Calculated properties

Crystal  Symmetry  Method  Remark  Result
SnAu2  Pnma, orthorhombic  r2SCAN  -  energy above competing phases 27 meV/atom; states at Fermi level 0.32 per eV per atom
LuZn3Sn  I4mm  PBE  -  calculated band gap 0.00 eV
AgKTe  Pnma, orthorhombic  r2SCAN+rVV10  -  volume 28.4 Å³ per atom
ZnCdGe2O6  P21/c, monoclinic  r2SCAN  -  volume 12.1 Å³ per atom
LiPbBi2  P4/mmm  r2SCAN  -  density 9.50 g/cm³; energy above competing phases 78 meV/atom; cohesive energy 2.38 eV/atom; states at Fermi level 0.43 per eV per atom
Na2BiInS4  P2/c  r2SCAN  without LO-TO splitting  top optical phonon 290 cm⁻¹
NaMgHfH5  R3m  r2SCAN  -  energy of formation -0.32 eV per atom
IrO2  P-3m1, trigonal  r2SCAN, for the best-conducting or the mean polarisation  -  energy of the lowest plasmon for the best-conducting or the mean polarisation 2.12 eV
AsPO4  Cm, monoclinic  r2SCAN  -  net moment 0.00 μB per atom
CaBr2  R-3m, rhombohedral  HSE06  -  calculated least direct gap 5.85 eV
IrLaSi3  I4mm, tetragonal  LDA  -  density 7.90 g/cm³; states at Fermi level 0.32 per eV per atom
KRh2P2  I4/mmm  r2SCAN  -  phonon-limited resistivity at 300 K along the best direction in r2SCAN 13.56 μΩ cm; ratio of the highest to the lowest resistivity by direction in r2SCAN 20.79; phonon-limited resistivity at 77 K by Ziman's formula 2.38 μΩ cm; rise of the phonon-limited resistivity with temperature at 300 K in r2SCAN 0.39 % per K; Drude lifetime of the electrons at 300 K in r2SCAN 20.0 fs; plasma energy in r2SCAN 3.51 eV